DFT results

| compound | space group | case | functional | remark | result |
|---|---|---|---|---|---|
| WC | P-6m2, no. 187 | O at an interstitial site (O_i), most stable position, O coordination: 3 W + 6 C | r²SCAN | - | minimum O-W distance 1.86 Å; minimum O-C distance 2.31 Å; distance between the O atom and the closest W site of the perfect lattice 1.68 Å |
| interstitial O solute atom at the Σ27 asymmetric grain boundary of bcc W, (1 -4 1)/(-11 -4 5), 35.4° | - | MLIP stability rank 29/88 (rank 1 most stable), solute coverage 0.78 atoms/nm² | r²SCAN | the solute changed the boundary's structure | shortest O–W interatomic distance 2.08 Å; Bader charge of the O solute -1.31 e; O solute Voronoi volume 11.3 Å³ |